DFT results

A C-on-As substitution in zinc-blende aluminium arsenide (charge -1, Td symmetry, local vibrational mode: the 4th highest of 4, mostly of atoms other than the defect's C, 3-fold degenerate, in a phonon gap) was studied in r2SCAN meta-GGA (remark: its lab check passed, but had no case like this), where its isotope shift of the harmonic wavenumber (¹³C in place of ¹²C at the defect's C) equals -1.0 cm-1.
Within RPBE, a Ga dangling bond back-bonded to three As atoms near the Al₂O₃/In₀.₅Ga₀.₅As(110) interface (1.2 Å into the In0.5Ga0.5As from interface 1, the upper (110) face of In0.5Ga0.5As against Al2O3, total charge 0, reaction: Ga-H → bare Ga + H on a nearby anion) (remark: one path at one site in one model; not checked against measurements) is found to have a forward barrier of 2.16 eV, a reverse barrier of 0.73 eV and a reaction energy (final less initial state) of 1.43 eV.
Pt2Si [I4/mmm] (in tension along [100], other stresses relaxed) was studied in r2SCAN meta-GGA, where its distance between the Pt-Si neighbours that the load stretches most (at 9.4% tensile strain) equals 2.589 Å and its distance between the Pt-Si neighbours that the load stretches most (at 9.7% tensile strain) equals 2.590 Å.
An In atom (bonded to 6 O; to 7 O without the defect; 3.69 Å from the defect) at an O vacancy holding one H (charge +1; as H on metal; the missing O was bonded to 1 In and 2 Zn; nearest metals Zn at 1.8 Å, Zn at 1.9 Å, In at 2.0 Å, In at 3.2 Å and In at 3.7 Å) in a-InZnO (In:Zn = 5:1) was studied in r2SCAN meta-GGA (remark: not checked against measurements; a learned potential made the glass; without the cell's charged background, about 0.2 eV higher per unit of positive charge; with the core hole its sign may differ), where its initial-state In 1s binding-energy shift (relative to its element's mean in the defect-free film) equals 0.18 eV and its initial-state In 1s binding-energy shift (relative to the same atom without the defect) equals -0.07 eV.
an adatom of F on free-standing puckered monolayer GeSe was studied in rev-vdW-DF2 (remark: a carrier spreads over the cell; its spin or shape changed in this method; not checked against measurements), where its formation energy when neutral (from F2 gas) equals -2.72 eV.
The reaction La-O + HBr → La-Br + H-O of one molecule with one La-O bond in a-La₂O₃ (at one 2.41 Å bond picked as typical, with the attacked La bonded to 6 O, and the leaving O to 4 La at angles of 95°, 98° and 110° to the bond) was studied in rev-vdW-DF2 on r2SCAN+rVV10 geometries (remark: the same calculation in r2SCAN+rVV10 missed its lab check on reaction energies; a learned potential made the glass; other bonds change too; the search is unsure in glasses with a metal; the molecule falls apart with no barrier; the attacked bond doesn't fully break), where its reaction energy (from the free gas and the empty glass, negative if favourable) equals -0.96 eV.
Within HSE06-D3(BJ)//r2SCAN+rVV10, the reaction O-H* + O-Ga(OH)2* → (O)2Ga(OH)* + H2O (condensation; following O-H* + GaMe3 → O-GaMe2* + CH4 and then O-GaMe2* + H2O → O-GaMe(OH)* + CH4 and then O-GaMe(OH)* + H2O → O-Ga(OH)2* + CH4; the grafted Ga is bonded to one O and one OH of the surface) on OH-terminated amorphous SiO₂ (4.1 OH nm⁻²) (1.45 nm² cell) (remark: not checked against measurements; one patch of a glass that a learned potential made) is found to have an activation barrier of 0.41 eV, a reverse barrier (from the adsorbed products) of 0.76 eV and an overall barrier (largest rise from any state to a later one, desorption included) of 1.06 eV.
Within DFT (PBEsol), a single Pt adatom on one layer of pseudomorphic Cu on Pt(111) (remark: not checked against measurements; the added element's arrangement is assumed) is found to have a hopping diffusion barrier in the easiest direction of 0.126 eV and a barrier for exchange with a surface atom of 0.172 eV.